Simulation summary

formula; symmetry; method; equilibrium volume at 300 K (r2SCAN + phonons) [Å³/atom]
Hf2 N4 Zr3; P3̄m1; r2SCAN, at 300 K with vibrations; 13.35